Simulation summary

Pt4Cu3 (R3, No. 146), neutral platinum monovacancy (site 2 of 2), supercell of 28 atoms by BEEF-vdW => density of states within about 0.4 eV of the Fermi level 0.792 states/eV per atom
Bi3AsSe2 (C2/c, No. 15), neutral selenium monovacancy (site 2 of 2), supercell of 36 atoms by LDA => density of states within about 0.4 eV of the Fermi level 0.402 states/eV per atom
Au2Cu3 (R-3m, No. 166), neutral gold monovacancy, supercell of 35 atoms by PBEsol => density of states within about 0.4 eV of the Fermi level 0.294 states/eV per atom
Cu2ZnAlSe4 (I-42m, No. 121) by SCAN+rVV10 => density of states within about 0.4 eV of the Fermi level 0.494 states/eV per atom
AgCu4Sn (F-43m, No. 216), substitutional antimony impurity at the tin site, 1/4 substitution by SOGGA => density of states within about 0.4 eV of the Fermi level 0.340 states/eV per atom
ZrNiAuAl (P-6m2), neutral Au vacancy, 32-atom cell by OFR2 => density of states within about 0.4 eV of the Fermi level 0.536 states/eV per atom
Hf3CrAl3Ge2 (P31m, No. 157), neutral aluminum monovacancy, supercell of 27 atoms by SCAN+rVV10 => density of states within about 0.4 eV of the Fermi level 0.501 states/eV per atom, spin polarisation near the Fermi level -22.76 %, net spin moment of the cell 4.477 μB, largest spin moment on one atom 2.416 μB
Ta2CrPd9 (P4/mmm, No. 123), neutral palladium monovacancy (site 1 of 4), supercell of 24 atoms by PBEsol => density of states within about 0.4 eV of the Fermi level 0.606 states/eV per atom, spin polarisation near the Fermi level 47.79 %, net spin moment of the cell 8.68 μB, largest spin moment on one atom 3.682 μB
YCu2Ga2 (P4/nmm, No. 129) by PBEsol => density of states within about 0.4 eV of the Fermi level 0.463 states/eV per atom
VMn3Te8, substitutional chromium impurity at the manganese site in a sheet, 1/9 substitution by HSE06 => density of states within about 0.4 eV of the Fermi level 0.231 states/eV per atom, spin polarisation near the Fermi level 37.77 %, largest spin moment on one atom 3.935 μB
MgRh4ZnGa2 (P4/mmm, No. 123) by HSE06 => density of states within about 0.4 eV of the Fermi level 0.232 states/eV per atom
Ba2Pt4Ga3Sb (C222, No. 21), substitutional strontium impurity at the barium site, 1/6 substitution by PBEsol => density of states within about 0.4 eV of the Fermi level 0.423 states/eV per atom